Simulation summary

| crystal | space group | system | method | remark | result |
|---|---|---|---|---|---|
| HfVS3Te | P3m1 | -3% biaxial strain in the (0001) plane | PBEsol+DMFT | - | largest long-lived d-shell local moment in the paramagnetic state 1.072 μB; largest instantaneous d-shell magnetic moment 2.095 μB; quasiparticle mass renormalisation 2.090 |
| orthorhombic CoNiSi2 | Pmn21, #31 | [010]–[001] shear strain: +3.6% | DFT (r2SCAN) | - | theoretical band gap 0.00 eV |
| tetragonal YFeB | P4/nmm, #129 | under 8 GPa pressure | rMS-RPBEl | doubtful: it relaxed to a cell whose proportions differ from the given one's by over 8% | magnetic moment 0.52 μ_B/atom |
| tetragonal Sr4CuAuAs2 | P4/mmm, #123 | P4/mmm ordering, 100% unlike pairs | hybrid DFT (HSE06) | - | theoretical band gap 0.47 eV |
| HfMnCoPt | Pmmm | - | PBEsol+DMFT | - | largest long-lived d-shell local moment in the paramagnetic state 3.164 μB; largest instantaneous d-shell magnetic moment 3.396 μB |
| Co3Ga | Fm-3m | - | BEEF-vdW | - | formation energy from the elements -0.09 eV/atom |
| trigonal MoW3S7Te | P3m1, #156 | - | r2SCAN+D3(BJ) | - | theoretical minimum direct band gap 0.956 eV |
| orthorhombic ScTiO3 | Pmn21, #31 | - | MACE-MPA-0+D3(BJ) (machine-learned potential) | without LO-TO splitting | top zone-centre optical mode 641 1/cm |
| trigonal TaMoSi2C4 | P3m1, #156 | under 6 GPa pressure | vdW-DF3-opt1 | - | D(E) averaged from about 0.2 eV below to about 0.2 eV above E_F 0.386 states/eV per atom |
| tetragonal TaGeNi12Ga2 | I4/mmm, #139 | - | DFT (r2SCAN) | - | average volume per atom 11.3 A^3/atom |
| monoclinic Te4As3PO2 | Cm, #8 | - | MN12-SX | - | theoretical minimum direct band gap 0.880 eV |
| W3ReS7Te | P3m1 | - | SOGGA | - | D(E) averaged from about 0.4 eV below to about 0.4 eV above E_F 0.322 states/eV per atom |
| orthorhombic CrMnAs2 | Pmn21, #31 | under biaxial strain of -0.5% in the (100) plane | hybrid DFT (HSE06) | doubtful: it relaxed to a cell whose proportions differ from the given one's by over 8% | magnetic moment 1.75 μ_B/atom |
| rhombohedral CoAg | R-3m, #166 | under biaxial strain of +0.8% in the (0001) plane | EAM (force field) | - | average volume per atom 14.4 A^3/atom |
| cubic MoMg6 | Fm-3m, #225 | - | PBEsol+DMFT | - | largest long-lived d-shell local moment in the paramagnetic state 0.583 μB; largest instantaneous d-shell magnetic moment 1.880 μB; quasiparticle mass renormalisation 1.199 |
| Ag2GeSTe2 | Cmc21 | - | LAK | - | average volume per atom 30.1 A^3/atom |